Cl12HgInY3 (C2/m, #12); r2SCAN+rVV10 with independent particles and HSE06's gap, at long wavelengths; Δn(ω→0) in the IPA: 0.138; independent-particle refractive index in the long-wavelength limit: 2.05